RPBE predicts that Ti at the Σ3 (111)[1$\bar{1}$0] symmetric tilt grain boundary in bcc W (1.44 solute atoms/nm²) (remark: the same calculation in r2SCAN missed its lab check; the solute's site lies off the boundary plane) has an impurity segregation energy at its preferred segregation site, relative to its preferred site in bulk tungsten (negative if bound) of 0.10 eV.